DFT results

| compound | symmetry | system | method | remark | result |
|---|---|---|---|---|---|
| gas-phase reaction NbO(OMe)3 → NbO(OMe)2 + OMe | - | - | ωB97M(2)//PBE0-D3(BJ) | not checked against measurements | bond dissociation enthalpy at 298 K 448.9 kJ mol⁻¹ |
| zinc-blende GaP | F-43m, #216 | Al_Ga, defect conc. 1E20/cm³, charge 0 | r2SCAN + T-matrix and Boltzmann transport | this method missed its lab check | lattice thermal conductivity at room temperature with defect scattering from the mass difference only 78.3 W/mK; lattice thermal conductivity κL at room temperature including only the force-constant perturbation of the defect 102 W/mK |
| gas-phase dissociation Si(tBu)F2 → Si(tBu)F + F | - | - | CCSD(T)//ωB97X-D3(BJ) | not checked against measurements | BDE at 0 K 5.22 eV |
| Al3Ni | Pnma | Al on Ni's site paired with one Ni vacancy | PBEsol + transition-state theory with r2SCAN vibrations | the same calculation in r2SCAN missed its lab check on diffusion in compounds; a lower path may exist | base-10 logarithm of the c-axis defect diffusivity in cm²/s at 300 °C -25.3 |